With r2SCAN+rVV10, we obtain for a GaSb(110)/ZnSnSb$_2$(110) junction an ideal work of separation (W$_{sep}$) of 1.31 J m-2, a minimum atom–atom distance between film and substrate of 2.62 Å and an interface dipole of -0.0108 eV.
With r2SCAN+rVV10, we obtain for an In(101)/Cu$_3$Sn(100) junction an ideal work of separation (W$_{sep}$) of 1.42 J m-2, a minimum atom–atom distance between film and substrate of 2.70 Å and a contact potential difference of -0.904 eV.